When near-interfacial N_i defect in a SiO₂/Si₃N₄ stack (1.2 Å into the amorphous SiO2 from interface 1, bonded to 1 N at charge +3, bonded to 3 Si at charge -3) is calculated with HISS (remark: one site in one model; a metastable level in HSE06; includes a wider rearrangement of the stack; the defect moves or rebonds away from this site; its depth differs with its charge; the same calculation in HSE06 missed its lab check), the transition level above valence band of amorphous Si3N4 (-1/-2) is 4.32 eV.